Computed values

Compound; Symmetry; Case; Theory; Remark; Result
Si–N scission reaction between F⁻ and a water-solvated silicon nitride cluster (Si(NH₂)₂F-NHSiH₃); -; 1 further explicit water, etchant at 1 mol/L, associative path; ωB97M-V/C-PCM//B3LYP-D4; "this method missed its lab check; the change with temperature is unreliable; with so few waters the separated reactants lie too high, so the etchant seems too reactive; ωB97M-V's Si-N barriers are far below those from measured etch rates"; log10 of the per-bond transition state theory rate in s⁻¹ at 80 °C in 1 M etchant -1.6
surface reaction Rh(CH₂CHCH₂)* → Rh(CH₂CHCH)* + H* on the Si-terminated MnP-type RhSi(011) surface (axes b < a < c); -; -; optB88-vdW//rev-vdW-DF2; this method puts whole depositions too far uphill; ΔE_rxn (species adsorbed separately) 0.60 eV
amorphous InGaZnO₄ (a-InGaZnO₄); -; "Ga atom (bonded to 4 O; 3.92 Å from the defect) at an O vacancy holding one H (charge -1; as H on metal; the missing O was bonded to 1 In and 2 Zn; nearest metals Zn at 1.9 Å, In at 2.2 Å, Zn at 2.4 Å, Ga at 3.0 Å and Zn at 3.5 Å)"; HSE06 on r2SCAN geometries; "such values missed their lab check; a learned potential made the glass; metals trap two of the electrons, and in HSE06 such forms are almost never as stable as charge +1"; C_Q (e²qQ/h) of ⁷¹Ga 16.3 MHz
gas-phase dissociative electron attachment e⁻ + AlMeEt → AlEt + CH3⁻; -; -; ωB97M-V//ωB97X-D3(BJ); not checked against measurements; thermodynamic energy threshold E_thr at 0 K 1.76 eV
gaseous BiHCl2; -; -; PBE0-D3(BJ); -; "R(Bi-H), central atom-ligand 1.797 angstrom; R(Bi-Cl), central atom-ligand 2.434 angstrom; IAO partial charge of the central Bi atom 0.90 e; central-atom Bi charge from Bader charge analysis 1.35 e"
surface reaction HI* + O* → OH* + I* on the Mo(110) surface; -; -; optB88-vdW//rev-vdW-DF2; the same calculation in rev-vdW-DF2 missed its lab check; reaction barrier referenced to the separately adsorbed reactants 0.12 eV
gaseous Cu2(C10H21N2)2 in the saturated vapor over solid Cu2(C10H21N2)2 (C10H21N2 has SMILES CCC(C)N=C(C)[N-]C(C)CC); -; molecular crystal, space group C2/c, 2 formula units per primitive cell, an ordered model of a disordered crystal; rev-vdW-DF2; "this method missed its lab check on differences between like compounds; melting and decomposition are ignored; this method overstates metal-organics' vapor pressures, on average over tenfold; the crystal's structure is less sure, from a coarse mesh; a very soft mode may overstate the entropy and pressure; this functional's sublimation energies depend on the pseudopotentials"; mole fraction at the temperature giving a vapor pressure of 1 Torr 1
the reaction Ru(EtCp)* + H* → Ru* + EtCpH* on Ru(0001); -; EtCpH: 1-ethylcyclopentadiene; harmonic transition-state theory on optB88-vdW//rev-vdW-DF2; "the same calculation in rev-vdW-DF2 missed its lab check on barriers; the saddle has no imaginary mode on a rigid slab; the saddle is only one stage's, and another may be higher; DFT didn't follow the whole path"; "log10 of the forward rate constant in s⁻¹ at 200 °C, per site at unit coverages -6.4; log10 of the forward rate constant in s⁻¹ at 300 °C, per site at unit coverages -3.3; log10 of the forward rate constant in s⁻¹ at 400 °C, per site at unit coverages -1.2; log10 of the reverse rate constant in s⁻¹ at 300 °C, per site at unit coverages 5.3"
O_N substitutional defect in the TiN(001)/m-HfO₂(010)/TiN(001) heterostructure; -; 4.2 Å inside the electrode from interface 2, at a site bonded to 6 Ti, 9.4×10¹³ per cm²; r²SCAN; one site in one model; "closest-neighbor bond length of the O atom, to Ti 2.18 angstrom; Bader partial charge of O -1.46 e"
isolated slab with 5 metal-atom layers built from bulk P21/c Hf₀.₅Zr₀.₅O₂ in the (1̄11) orientation; -; Hf and Zr in alternate planes, with 3 NH3 taken up on each face per 44 Å² cell; r2SCAN+rVV10; "not checked against measurements; sensitive to the arrangement of H"; "average M–O_4c bond length at the higher-vacuum-level surface 2.18 angstrom; mean net atomic charge from Bader analysis for oxygen bonded to 4 cations at the surface with the higher vacuum energy level -1.35 e; average bond distance d_avg on the higher-vacuum-level face for OH coordinated by 1 cation 2.16 angstrom; mean net charge per OH from Bader analysis (bound to 1 cation, higher-vacuum-level face) -0.73 e"
SiH₄ adsorbate on a clean NiAl(110) substrate; -; coverage 1.08 per nm², intact; r2SCAN+rVV10; partly dissociated, with a bond stretched by over 18%; "length of the shortest adsorbate-to-surface Si-Ni bond 2.30 angstrom; length of the shortest adsorbate-to-surface H-Ni bond 1.54 angstrom; largest adsorption-induced change in Si-H bond length 0.293 angstrom"
zinc- and tin-codoped wurtzite GaN, with 4.17% and 4.17% of cation sites occupied, respectively; -; stress-free, one quasi-random Ga44Zn2Sn2N48 cell; r²SCAN; not checked against measurements; "ε_⊥(0) relative to c at fixed strain 9.87; static dielectric constant parallel to c at constant strain, ε_∥^S 10.96"
V_O near the a-Al₂O₃/a-InGaZn₄O₇ interface; -; 2.1 Å into the amorphous Al2O3 from interface 2, total charge +2, reaction: H in the O vacancy + H on a nearby anion → the vacancy + H2; r2SCAN + transition-state theory with a kT/h prefactor; "one path at one site in one model; the products have a lower arrangement; not checked against measurements"; "log10 of the backward rate constant in s⁻¹, including ZPE correction, at 125 °C 10.1; log10 of the backward rate constant in s⁻¹, including ZPE correction, at 400 °C 11.5"
clean silicon (100) surface with buckled Si-Si dimers and p(2×2) periodicity; -; etch step CH3Cl(g) → CH3 (on 1 Si) + Cl (on 1 Si) (CH3Cl breaking its C-Cl bond), 1.18 nm² cell; transition-state theory on r2SCAN+rVV10; not checked against measurements; "log10 of the surface reaction rate constant in s⁻¹ at 25 °C, from the adsorbed state 10.6; log10 of the surface reaction rate constant in s⁻¹ at 250 °C, from the adsorbed state 11.5; log10 of the surface reaction rate constant in s⁻¹ at 600 °C, from the adsorbed state 12.0"
the second intermediate in the aqueous cleavage of the Mo-O bond of MoO2(OH)-OMoO2OH (a cluster model of MoO3) by HO2⁻ (keeping its O-O bond); -; "3 further explicit waters, etchant at 1 mol/L, a path on which the metal first binds the new group; at this point: with the bond whole and a new group other than water on the metal"; ωB97M-V/SMD//B3LYP-D4; -; "Wiberg bond order (WBO) of the molybdenum–oxygen bond to the leaving group 0.71; intrinsic atomic orbital (IAO) charge on the Mo center 1.89 e; IAO partial charge of the leaving oxygen atom -0.84 e"
isolated neutral Nb–Pd atom pair; -; lowest electronic state found, the interaction energy over the bare nuclei's repulsion; scalar-relativistic r2SCAN; not checked against measurements; "screening function at an interatomic distance of 0.7 Å 0.0238; screening function at an interatomic distance of 0.8 Å 0.0159; screening function at an interatomic distance of 0.9 Å 0.0105; screening function at an interatomic distance of 1 Å 0.00704; screening function at an interatomic distance of 1.1 Å 0.00473; screening function at an interatomic distance of 1.2 Å 0.00316"
amorphous In-Ga-Zn oxide (In:Ga:Zn = 4:2:3); -; "O atom (bonded to 2 In and 1 Ga; 3.51 Å from the defect) at interstitial H (charge +1; as a hydroxyl; nearest metals Zn at 2.3 Å, In at 2.4 Å, Ga at 2.5 Å, Zn at 2.7 Å and In at 3.0 Å)"; r²SCAN; "not checked against measurements; a learned potential made the glass; includes a lasting rearrangement of the glass; without the cell's charged background, about 0.2 eV higher per unit of positive charge; with the core hole its sign may differ"; "O 1s BE shift (initial state only) vs. mean O BE of the defect-free film -0.32 eV; O 1s binding energy shift in the initial-state approximation, relative to the same atom without the defect -0.04 eV"
methylated amorphous SiO₂ with 2.8 Si-CH₃/nm² and 1.4 OH/nm² (model of SiOCH); -; reaction OH* + OctPO3H2 → C8H18O3P* + H2O (OctPO3H2 = octylphosphonic acid), 2.90 nm² cell; rev-vdW-DF2//r2SCAN+rVV10; "r2SCAN+rVV10 missed its lab check on barriers; one patch of a glass that a learned potential made; the slab may have a lower form"; "barrier height measured from the adsorbed state 0.79 eV; transition-state energy relative to the separated reactants -0.59 eV"
amorphous In-Ga-Zn oxide (In:Ga:Zn = 2:1:2); -; In atom (bonded to 6 O at 2.16 to 2.28 Å), defect-free, quenched sample 2; r2SCAN with semicore states; "such values missed their lab check, which had only other elements; a learned potential made the glass"; ¹¹⁵In quadrupolar coupling constant C_Q 152 MHz
the reaction MoBr3* → MoBr2* + Br* on Si-terminated tetragonal MoSi2(112); -; -; harmonic transition-state theory on RPBE//rev-vdW-DF2; -; "200 °C forward rate constant, log10(k/s⁻¹) 11.6; 300 °C forward rate constant, log10(k/s⁻¹) 11.8; 400 °C forward rate constant, log10(k/s⁻¹) 11.8; log10 of the reverse rate constant in s⁻¹ at 300 °C, per site at unit coverages 6.6"
La-doped antipolar orthorhombic Pbca Hf₀.₅Zr₀.₅O₂ with 6.25% La on the cation sites and 1.56% charge-compensating O vacancies on the O sites; -; clamped to the polar phase's (001) plane at +3% biaxial strain, in its own lowest orientation, one quasi-random Hf15Zr15La2O63 cell; GGA-PBEsol; not checked against measurements; calculated E_gap (counting any defect levels) 3.7 eV
initially bare Pt(111), after adsorbing 3.7 Br per nm²; -; reaction 1/2 Br2(g) → Br(surface), 0.80 nm² cell; rev-vdW-DF2//r2SCAN+rVV10; "r2SCAN+rVV10 missed its lab check; r2SCAN+rVV10's magnetism here may be an artefact"; "average ΔE of reaction over the coverage range from zero to the present coverage -1.45 eV; mean differential reaction energy over the coverage step from 1.2 per nm² to this coverage -1.40 eV"
hydroxylated m-ZrO₂(1̄11) with 4.5 bridging OH/nm²; -; reaction O-H* + SiMe2(NMe2)2 → O-SiMe2(NMe2)* + HNMe2 (SiMe2(NMe2)2 = bis(dimethylamino)dimethylsilane), 1.33 nm² cell, gas at 10 Pa; transition-state theory on HSE06-D3(BJ)//r2SCAN+rVV10; "r2SCAN+rVV10 missed its lab check on sticking probabilities; includes a rearrangement of the surface"; "Arrhenius activation energy of the reaction from the adsorbed state at 250 °C 1.07 eV; log10 of the rate constant from the adsorbed state in s⁻¹ at 250 °C 3.2"
elemental silver (Ag); #225; isolated 3.05 nm thick (110) slab, 21 atomic layers, 300 K, current along [001]; PBEsol + non-self-consistent spin-orbit coupling on rescaled r2SCAN geometries; not checked against measurements; "conductance per unit width in the ballistic limit 29.7 G₀/nm; conductance per unit cross-section in the ballistic limit 0.765 ×10¹⁵ S/m²; area-normalized ballistic conductance relative to bulk 0.879; CRTA conductivity divided by the bulk value at identical τ 0.771"